Formula & Symmetry & Case & Theory & Remark & Result \\
\hline
SrBa2Cl6 & Immm & (110) facet, t_film = 8.2 Å & HSE06 & - & ionisation energy 8.01 eV \\
L12 AlPt3 & - & Rh substitutional on Al (Rh_Al), on 1 of 8 sublattice sites & r²SCAN-L & doubtful: it includes the strain energy of another functional's geometry & energy of substitution 3.15 eV \\